Calculated properties

bixbyite diindium trioxide in Ia-3, no. 206, iron on the indium site, S6 In site, charge state +1, 4 unpaired electrons, phonon scattering by free carriers neglected, 1e20 cm⁻³ defects by HSE06 (partly with r2SCAN force constants) + T-matrix and Boltzmann transport (remark: the same calculation in r2SCAN missed its lab check on dopants that give free carriers; the defect's scattering is probably a little low; leaves out scattering by the defect's spin or reorientation; the change in the bonds probably reaches beyond the atoms calculated) => average defect scattering rate of 0.5 THz phonons from the force-constant difference alone 0.019 ns⁻¹, average defect scattering rate of 1 THz phonons from the force-constant difference alone 0.26 ns⁻¹, average defect scattering rate of 1.5 THz phonons from the force-constant difference alone 1.3 ns⁻¹, average defect scattering rate of 2 THz phonons from the force-constant difference alone 4.1 ns⁻¹, average defect scattering rate of 3 THz phonons from the force-constant difference alone 45 ns⁻¹, average defect scattering rate of 4 THz phonons from the force-constant difference alone 66 ns⁻¹
HfSiO4 in I41/amd, Al on Si's site next to Si on Hf's site, charge -2, C1 symmetry, local vibrational mode: the highest of 2, in a phonon gap by PBEsol at r2SCAN's lattice (remark: its lab check passed, but had no case like this) => harmonic frequency 812 cm⁻¹
diamond cubic Si in Fd-3m, Au on Si's site next to interstitial Si, net spin 1 μB at charge 0 and 0 μB at charge -1, in a metastable form at charge 0 by DFT-r2SCAN (remark: it has rearranged away from the named sites; one charge is never the lowest (negative U); this method missed its lab check) => charge-state transition level (0/-1) referenced to the VBM 0.39 eV, charge-state transition level (0/-1) under the CBM 0.38 eV
a bilayer of WSiGeN4 (N-Si-N-W-N-Ge-N from the bottom) on WSi2N4 in AbBcBbA CaAbAaC stacking, sites lettered from the bottom, anions in capitals, strained to a common lattice by optB86b-vdW (remark: not checked against measurements) => energy relative to AbBcBbA BcCaCcB stacking 0.04 meV per unit cell, interlayer spacing d (between the facing atomic planes) 2.990 angstrom, electrostatic potential jump from the vacuum below to the vacuum above -695.0 mV, interlayer shear phonon frequency with the layers treated as rigid 14.8 cm⁻¹, rigid-layer breathing mode frequency 26.6 cm⁻¹
cyclo[CH2CHCHCH2CHCHCHCH] adsorbed on Rh(100) by RPBE//rev-vdW-DF2 (remark: the same calculation in rev-vdW-DF2 missed its lab check on binding energies) => Gibbs free energy change on adsorption (harmonic) at 200 °C and 10 Pa -0.15 eV, Gibbs free energy change on adsorption (harmonic) at 300 °C and 10 Pa 0.15 eV, Gibbs free energy change on adsorption (harmonic) at 400 °C and 10 Pa 0.45 eV
cubic Sc2O3 in Ia-3, Fe on Sc's site, on the 8a site with 6 O neighbours at a mean 2.12 Å by DD-RSH-CAM (remark: this charge state isn't settled) => dNN(Fe–O) at q = +3 1.94 angstrom, distance of the Fe atom from the lattice site, charge +3 0.23 angstrom, dNN(Fe–O) at q = 0 2.06 angstrom, distance of the Fe atom from the lattice site, charge 0 0.00 angstrom, dNN(Fe–O) at q = -1 2.17 angstrom, distance of the Fe atom from the lattice site, charge -1 0.00 angstrom
amorphous In-Ga-Zn oxide (In:Ga:Zn = 3:2:1), O atom (bonded to 2 Ga and 1 Zn at 1.82 to 1.96 Å), defect-free, quenched sample 6 by DFT-r2SCAN (remark: such values missed their lab check; a learned potential made the glass) => ¹⁷O NMR quadrupolar coupling parameter C_Q 4.92 MHz, quadrupolar asymmetry parameter ηQ 0.82
amorphous In-Ga-Zn oxide (In:Ga:Zn = 2:1:2), In atom (with a share of the trapped electrons; neighbours O at 2.08, 2.15, 2.32, 2.33 and 2.47 Å; nearest metal In at 3.04 Å; 1.84 Å from the defect) at an O vacancy with one H 2.3 Å away (charge -1; as H on metal; the missing O was bonded to 2 In and 1 Zn; the metals nearest to the vacant site are In at 1.6 Å, In at 1.8 Å, Zn at 2.3 Å, Zn at 2.8 Å and Zn at 3.3 Å) by LAK on r2SCAN geometries (remark: such values missed their lab check, which had only other elements; a learned potential made the glass; metals trap two of the electrons, and in HSE06 such forms are almost never as stable as charge +1) => indium-115 quadrupolar coupling C_Q -295 MHz, quadrupolar asymmetry parameter ηQ 0.46
6-coordinate surface site on α-AlF3(01-12), reaction Al(dmae)* + 2 F* → Al vacancy + AlF2(dmae)(g) (dmae = 2-dimethylaminoethoxide) at a top Al atom (originally bonded to 6 F), 1.92 nm² surface cell by rev-vdW-DF2//r2SCAN+rVV10 (remark: not checked against measurements) => etch product desorption energy 4.74 eV
RuTi in Pm-3m, no. 221, silver on the ruthenium site, element-rich limits at μi = μi(pure element) or where a vacancy formation energy reaches zero, other compounds neglected by RPBE on r2SCAN geometries (remark: not checked against measurements) => Ag impurity formation energy in the Ru-rich limit, referenced to bulk Ag 2.43 eV, Ag impurity formation energy in the Ti-rich limit, referenced to bulk Ag 0.94 eV
interstitially incorporated B in amorphous Ni50Zr50, geometry-optimized from the largest cavities, site average by PBEsol on r2SCAN geometries (remark: the same calculation in r2SCAN missed its lab check; a learned potential made the glass; single hops understate the barrier to diffusion) => lowest barrier for a single hop 0.86 eV
HBr-adsorbed rutile SnO2(110) (surface density 0.8 HBr nm⁻², no preadsorbed species), reaction HBr(g) → HBr(surface, split or whole), 1.29 nm² surface cell by HSE06//r2SCAN+rVV10 (remark: not checked against measurements; sensitive to the slab's thickness) => ΔEr averaged over coverage from 0 to this value -2.28 eV